{"compound": "Heusler TaNi₂Al", "system": "+1% (001) biaxial strain", "method": "PET-MAD-S 1.6 (machine-learned potential)", "remark": "without LO-TO splitting", "highest phonon wavenumber at q = 0 (without LO–TO splitting) [1/cm]": 296}
{"compound": "BeCdHgTe3", "space_group": "Cm", "method": "DFT-PBEsol", "remark": "without LO-TO splitting", "highest phonon wavenumber at q = 0 (without LO–TO splitting) [1/cm]": 443}
{"compound": "SrCaMgPSb", "space_group": "Cmc21", "method": "DFT-PBEsol", "volume [A^3/atom]": 27.8}
{"compound": "rhombohedral CdPbF₆", "space_group": "R-3", "method": "DFT (r2SCAN)", "lowest zone-center optical phonon frequency (negative if imaginary) [1/cm]": 91.57, "orientationally averaged electronic relative permittivity εr,∞": 2.519, "polarization-averaged long-wavelength refractive index": 1.587, "ne − no": 0.033}